[r2SCAN+rVV10] Si(100)-2×1 with the dangling bond of every dimer atom saturated by one Cl, etch step (*Si)2(*SiCl)SiCl + HCl(g) → (*Si)(*SiCl)SiCl2 + *SiH (HCl breaking the Si-Si back bond; biaxially strained by +2%), in-plane cell area of 1.23 nm²: length of the new Si-Cl bond in the product = 2.06 Å, length of the new Si-H bond in the product = 1.49 Å
[r2SCAN+rVV10] (101) surface of α-cristobalite SiO2 with 4.9 Si–H bonds per nm², reaction Si-H* + MoOCl4 → Si-Cl* + MoHOCl3, supercell area of 1.63 nm²: length of the new Si-Cl bond in the product = 2.03 Å